Computed values

Formula; Symmetry; System; Theory; Remark; Theoretical E_gap [eV]
CCl3F3Ge; C2/m; +3% uniaxial strain along [100]; rev-vdW-DF2; -; 4.77
Al2B2P3Sb; P3m1; on the lattice of Al2B2P3As; HISS+SOC; -; 0.00
V2MoAl; P42/mmc; -; MS1; -; 0.00
Rh4CuAl5; P4/mmm; +2.4% biaxial strain in the (001) plane, other dimensions held; HSE06; -; 0.00
Zr4Si2CN; P-3m1; on the lattice of Ti4Si2CN; HSE06; -; 0.00
carbon dioxide; P42/mnm; -; PBEsol+D3(BJ); -; 6.59
GdOCl; P4/nmm; +3% uniaxial strain along [001], other dimensions held; r²SCAN; -; 4.24
Ta3TiMn8Al4; Pm-3m; -; rMS-RPBEl; doubtful; 0.00